Computed values

| crystal | system | method | remark | θ_tilt of the chains (vs surface normal) [°] |
|---|---|---|---|---|
| bare α-Al2O3(1-102) | ordered monolayer of the sulfonic acid C10H5F17O3S (R-SO3H → RSO3* + H*, R = 1H,1H,2H,2H-perfluorodecyl, H* on a surface anion), 2.05 molecules per nm², 1 per cell | rev-vdW-DF2 | this kind of calculation missed its lab check; such tilts were far too large | 53 |
| clean Al(111) | ordered monolayer of the thiol C11H24OS (R-SH → RS* + ½ H2, R = 11-hydroxyundecyl), 3.63 molecules per square nanometre, with 1 in the computational cell | rev-vdW-DF2 | this kind of calculation missed its lab check; such tilts were far too large | 49 |
| bare Au(111) | ordered monolayer of the amine C8H19N (R-NH2 → RNH2*, R = octyl), 4.58 molecules per nm², 1 per cell | rev-vdW-DF2 | this kind of calculation missed its lab check; such tilts were far too large; without the herringbone reconstruction | 36 |